Calculated properties

Al<sub>7</sub>InN<sub>8</sub> (space group Pm, monoclinic), neutral vacancy on the N sublattice (site 3 of 8), supercell size: 32 atoms by LDA (remark: doubtful: the moment doesn't fit the electron count, so bands are partly filled on this k-mesh) => calculated widest gap in the density of states around E<sub>F</sub> 2.278 eV, calculated energy gap between occupied and unoccupied states 0.000 eV
Cu<sub>5</sub>Co<sub>2</sub> (1 0 0) surface (space group C2/m, monoclinic), 4.1 Å thick layer by LDA => total magnetic moment per atom 0.51 μB/atom